At the HSE06 level, YSeO3F (P2_1/c) shows a ΔH_f of -2.47 eV/atom.
According to LDA, a SrSiO3(010) slab (Pna2_1) (5.6 Å thick film) has an ionisation energy of 5.14 eV.
According to HSEsol, the (100) surface of BaSrCrO4 (P21/m) (11.1 Å film) has an ionisation energy of 4.55 eV.
According to PBEsol, neutral Va_V in VRhSb (F-43m) (24-atom host supercell) has an electronic DOS in a window of about ±0.4 eV centered on the Fermi energy of 0.737 states/eV per atom, a spin polarisation of the electronic states near the Fermi level of 54.78 %, a total spin magnetic moment of the cell of 2.985 μB and a largest single-site spin moment (m_max) of 0.601 μB.
At the PET-MAD-S 1.6 (machine-learned potential) level, a neutral Pt vacancy (7-fold site) in SrCa2Pt8Pd (C2/m) (36-atom cell, from the pure elements) shows a formation energy E_f of 1.97 eV.
At the HSE06 level, LaYAlGa (I-4m2) shows a computed bandgap energy of 0.00 eV.
At the PBEsol level, a Sc3RhAl3Sn2(10-10) slab (P-62m) (12.0 Å thick film) shows a work function φ of 3.72 eV.
At the r²SCAN level, the (100) surface of MnAl3 (P42/mnm) (6.2 Å film) shows an electronic DOS in a window of about ±0.2 eV centered on the Fermi energy of 0.444 states/eV per atom, a spin polarisation of the electronic states near the Fermi level of 15.81 % and a largest single-site spin moment (m_max) of 4.052 μB.
According to LDA, a V5Cr4(110) slab (I4/mmm) (18.4 Å thick film) (remark: doubtful: it includes the strain energy of another functional's geometry) has a specific surface energy of 3.22 J m-2.
At the HLE16 level, RbKLiAs (P2_1/m) shows an electron effective mass of 0.29 m₀.
At the r²SCAN level, neutral v_Rh (next to 7 Ga, 6 Rh and 1 Sc) in ScRh6Ga5 (C2/m) (36-atom host supercell) shows an avg. 1NN radial relaxation around the defect (+ outward, − inward) of -0.041 Å and a maximum host-atom displacement of 0.140 Å.
According to vdW-DF-cx, LaBiO3 (R-3) has a V/N of 17.0 Å^3/atom.